Co2S25 (space group P1) (close pair) was studied in rVV10, where its shortest distance between the two Co atoms equals 2.796 Å.
Ti6Zn5CoN2 (space group Cm) (close pair) was studied in r2SCAN meta-GGA, where its shortest distance between the two Co atoms equals 2.419 Å.
Within r2SCAN meta-GGA, Nb12Al13Co (space group P1, no. 1) (middle pair) is found to have a shortest distance between the two Co atoms of 4.475 Å.
Mg7CoGe6O21 (space group P-1, no. 2) (close pair) was studied in r2SCAN meta-GGA, where its shortest distance between the two Co atoms equals 2.798 Å.